We ran GGA-PBEsol on Cu<sub>2</sub>Au<sub>5</sub>Hg [I4/mmm] (remark: doubtful: the cell and its end members may not have kept one structure) and found that its mixing enthalpy with respect to Pm-3m Au<sub>3</sub>Cu and Pm-3m Hg<sub>3</sub>Cu is -6.801 meV atom⁻¹.